{"compound": "4H-SiC (P63mc) doped with selenium to 3.0×10²¹ cm⁻³ (6.25% of the silicon sites)", "system": "neutral dopant in a periodic supercell, quasi-cubic site with 4 C neighbors, undoped r2SCAN lattice parameters, Cs site symmetry, without SOC", "method": "LAK on r²SCAN geometries", "remark": "not checked against measurements; another form is close in energy, and other methods may prefer it", "calculated centroid of the Se p-derived gap state above the VBM [eV]": 1.91, "calculated lowest energy of the Se-derived p level in the gap, relative to the valence band maximum [eV]": 1.22, "calculated top of the Se p impurity level in the band gap, relative to the valence band maximum [eV]": 2.38, "degree of filling of the selenium p level in the forbidden gap [%]": 100, "Se character of the Se p-like in-gap state [%]": 29}